First-principles data

Ge1 Pt2 Sn1 Ti2 (space group Pm, No. 6) / r²SCAN shifted to the HSE06 gap / b-axis refractive index at 589 nm 5.67 / real part of the refractive index at 589 nm with the electric field 22° off the a axis 5.71 / n (λ = 589 nm, E at 41° to c) 5.76